formula	symmetry	method	E_f [eV atom⁻¹]
ScSbTe	P4/nmm	r2SCAN meta-GGA	-0.97
PdAg2Au	P4/mmm	DFT (PBE)	-0.09
BaNb2O5	Cmmm	r2SCAN meta-GGA	-3.00
Na2Sr2PbO5	C2	r2SCAN meta-GGA	-2.06
MgHg2MnTe4	I-42m	r²SCAN+rVV10	-0.46
YCoNi2B2	Cmmm	r2SCAN meta-GGA	-0.46
PrAgSb2	P4/nmm	r2SCAN meta-GGA	-0.79
NdAuAs2	Cmme	r²SCAN+rVV10	-0.87